Calculated properties

crystal	symmetry	functional	mean interband ε2 from 800 to 2500 nm
Ir2RhLa6N	R3	r2SCAN meta-GGA	30